Calculated properties

Q: What does r2SCAN+U give for Mn4Ta2O9 (P-3c1)?
A: The lightest principal electron mass is 1.13 mₑ, the largest principal value of the conduction-band effective mass tensor is 1.28 mₑ, the energy separation to the next conduction band at the CBM is 0.50 eV, the closest approach in energy of the next band to the lowest conduction band in the vicinity of the CBM is 0.16 eV, the splitting between the spin-up and spin-down conduction band minima is 0.00 eV and the effective hole mass mh* along the direction of smallest mass is 5.17 mₑ.

Task: estimate the r²SCAN result for Be8Cd8Si16BiAs31 (No. 1).
Answer: lightest principal electron mass 0.38 mₑ, largest principal value of the conduction-band effective mass tensor 0.43 mₑ, energy separation to the next conduction band at the CBM 0.02 eV, closest approach in energy of the next band to the lowest conduction band in the vicinity of the CBM 0.02 eV, splitting between the spin-up and spin-down conduction band minima 0.00 eV and effective hole mass mh* along the direction of smallest mass 0.21 mₑ

Task: estimate the a calculation of effective masses (r2SCAN on HSE06's structure, without spin-orbit coupling) result for IrSbS (No. 29).
Answer: lightest principal electron mass 0.64 mₑ, largest principal value of the conduction-band effective mass tensor 0.74 mₑ, electron density-of-states effective mass 0.66 mₑ, energy separation to the next conduction band at the CBM 0.64 eV, closest approach in energy of the next band to the lowest conduction band in the vicinity of the CBM 0.54 eV and splitting between the spin-up and spin-down conduction band minima 0.00 eV

Task: estimate the r²SCAN result for thortveitite-type Sc2Ge2O7.
Answer: lightest principal electron mass 1.73 mₑ, largest principal value of the conduction-band effective mass tensor 3.44 mₑ, electron density-of-states effective mass 2.78 mₑ, energy separation to the next conduction band at the CBM 0.53 eV, closest approach in energy of the next band to the lowest conduction band in the vicinity of the CBM 0.26 eV and splitting between the spin-up and spin-down conduction band minima 0.00 eV

Q: What does r²SCAN give for Be16Si16BiAs31 (No. 5)?
A: The lightest principal electron mass is 0.35 mₑ, the largest principal value of the conduction-band effective mass tensor is 0.57 mₑ, the energy separation to the next conduction band at the CBM is 0.07 eV, the closest approach in energy of the next band to the lowest conduction band in the vicinity of the CBM is 0.04 eV, the splitting between the spin-up and spin-down conduction band minima is 0.00 eV and the effective hole mass mh* along the direction of smallest mass is 0.25 mₑ.

Task: estimate the r²SCAN result for Mg3Nb6O11 (P-3m1).
Answer: lightest principal electron mass 1.38 mₑ, largest principal value of the conduction-band effective mass tensor 1.41 mₑ, energy separation to the next conduction band at the CBM 1.25 eV, closest approach in energy of the next band to the lowest conduction band in the vicinity of the CBM 1.14 eV, splitting between the spin-up and spin-down conduction band minima 0.00 eV and effective hole mass mh* along the direction of smallest mass 1.70 mₑ

Q: What does r²SCAN give for Ruddlesden–Popper Ba3Sn2O7?
A: The lightest principal electron mass is 0.33 mₑ, the largest principal value of the conduction-band effective mass tensor is 0.61 mₑ, the energy separation to the next conduction band at the CBM is 1.90 eV, the closest approach in energy of the next band to the lowest conduction band in the vicinity of the CBM is 1.80 eV, the splitting between the spin-up and spin-down conduction band minima is 0.00 eV and the effective hole mass mh* along the direction of smallest mass is 2.50 mₑ.

Q: What does r2SCAN+rVV10 give for strontium zinc oxide (SrZnO2) (No. 62)?
A: The lightest principal electron mass is 0.31 mₑ, the largest principal value of the conduction-band effective mass tensor is 0.39 mₑ, the energy separation to the next conduction band at the CBM is 1.66 eV, the closest approach in energy of the next band to the lowest conduction band in the vicinity of the CBM is 1.26 eV, the splitting between the spin-up and spin-down conduction band minima is 0.00 eV and the effective hole mass mh* along the direction of smallest mass is 0.85 mₑ.

Q: What does r²SCAN give for scandium gallium oxide (ScGaO3) (No. 12)?
A: The lightest principal electron mass is 0.42 mₑ, the largest principal value of the conduction-band effective mass tensor is 0.62 mₑ, the energy separation to the next conduction band at the CBM is 0.55 eV, the closest approach in energy of the next band to the lowest conduction band in the vicinity of the CBM is 0.47 eV, the splitting between the spin-up and spin-down conduction band minima is 0.00 eV and the effective hole mass mh* along the direction of smallest mass is 1.43 mₑ.

Q: What does r²SCAN give for calcium copper hafnium sulfide (Ca2Cu2HfS5) (No. 12)?
A: The lightest principal electron mass is 0.27 mₑ, the largest principal value of the conduction-band effective mass tensor is 3.08 mₑ, the energy separation to the next conduction band at the CBM is 1.76 eV, the closest approach in energy of the next band to the lowest conduction band in the vicinity of the CBM is 1.66 eV, the splitting between the spin-up and spin-down conduction band minima is 0.00 eV and the effective hole mass mh* along the direction of smallest mass is 0.45 mₑ.

Task: estimate the r²SCAN result for Y18Cu6TiSi5S42 (No. 146).
Answer: lightest principal electron mass 13.61 mₑ, largest principal value of the conduction-band effective mass tensor 21.92 mₑ, energy separation to the next conduction band at the CBM 0.05 eV, closest approach in energy of the next band to the lowest conduction band in the vicinity of the CBM 0.00 eV, splitting between the spin-up and spin-down conduction band minima 0.00 eV and effective hole mass mh* along the direction of smallest mass 1.26 mₑ

Q: What does r²SCAN give for mercury phosphide (HgP) (No. 12)?
A: The lightest principal electron mass is 0.14 mₑ, the largest principal value of the conduction-band effective mass tensor is 0.71 mₑ, the energy separation to the next conduction band at the CBM is 3.34 eV, the closest approach in energy of the next band to the lowest conduction band in the vicinity of the CBM is 1.05 eV, the splitting between the spin-up and spin-down conduction band minima is 0.00 eV and the effective hole mass mh* along the direction of smallest mass is 0.26 mₑ.

Q: What does a calculation of effective masses (r2SCAN on HSE06+D3's structure, without spin-orbit coupling) give for HfSe2 (P-3m1)?
A: The lightest principal electron mass is 0.36 mₑ, the largest principal value of the conduction-band effective mass tensor is 1.35 mₑ, the electron density-of-states effective mass is 1.54 mₑ, the energy separation to the next conduction band at the CBM is 3.04 eV, the closest approach in energy of the next band to the lowest conduction band in the vicinity of the CBM is 2.81 eV and the splitting between the spin-up and spin-down conduction band minima is 0.00 eV.

Q: What does r2SCAN+rVV10 give for praseodymium copper sulfide (PrCuS2) (No. 14)?
A: The lightest principal electron mass is 0.37 mₑ, the largest principal value of the conduction-band effective mass tensor is 1.21 mₑ, the energy separation to the next conduction band at the CBM is 1.37 eV, the closest approach in energy of the next band to the lowest conduction band in the vicinity of the CBM is 0.85 eV, the splitting between the spin-up and spin-down conduction band minima is 0.00 eV and the effective hole mass mh* along the direction of smallest mass is 0.35 mₑ.

Q: What does a calculation of effective masses (r2SCAN on HSE06's structure, without spin-orbit coupling) give for Ag2SiP2 (I-42d)?
A: The lightest principal electron mass is 0.16 mₑ, the largest principal value of the conduction-band effective mass tensor is 0.58 mₑ, the electron density-of-states effective mass is 0.36 mₑ, the energy separation to the next conduction band at the CBM is 1.27 eV, the closest approach in energy of the next band to the lowest conduction band in the vicinity of the CBM is 0.84 eV and the splitting between the spin-up and spin-down conduction band minima is 0.00 eV.

Q: What does r²SCAN give for CdSiN2 (No. 33)?
A: The lightest principal electron mass is 0.30 mₑ, the largest principal value of the conduction-band effective mass tensor is 0.39 mₑ, the energy separation to the next conduction band at the CBM is 2.57 eV, the closest approach in energy of the next band to the lowest conduction band in the vicinity of the CBM is 2.45 eV, the splitting between the spin-up and spin-down conduction band minima is 0.00 eV and the effective hole mass mh* along the direction of smallest mass is 0.55 mₑ.

Q: What does r²SCAN give for NbGe38Sb7I8 (No. 146)?
A: The lightest principal electron mass is 1.36 mₑ, the largest principal value of the conduction-band effective mass tensor is 2.27 mₑ, the energy separation to the next conduction band at the CBM is 0.06 eV, the closest approach in energy of the next band to the lowest conduction band in the vicinity of the CBM is 0.00 eV, the splitting between the spin-up and spin-down conduction band minima is 0.00 eV and the effective hole mass mh* along the direction of smallest mass is 1.50 mₑ.

Task: estimate the r²SCAN result for Sr16Ge16O47S (No. 139).
Answer: lightest principal electron mass 0.17 mₑ, largest principal value of the conduction-band effective mass tensor 0.19 mₑ, energy separation to the next conduction band at the CBM 3.42 eV, closest approach in energy of the next band to the lowest conduction band in the vicinity of the CBM 3.20 eV, splitting between the spin-up and spin-down conduction band minima 0.00 eV and effective hole mass mh* along the direction of smallest mass 1.08 mₑ